According to WC, Li2CuO2 in C2/c (-1% uniaxial strain parallel to [100]) has a N(E) within ~0.2 eV of E_F of 0.596 states/eV per atom.